{"formula": "copper pyrophosphate (Cu2P2O7)", "sg": "P21/c", "xc": "r2SCAN meta-GGA", "electron band mass [m0]": 2.25}